Computed values

HSE06 predicts that YAu2Al2 in I4/mmm has a formation enthalpy of -0.76 eV/atom.

r²SCAN predicts that WTi2O6 in P-31m has a formation enthalpy of -2.85 eV/atom.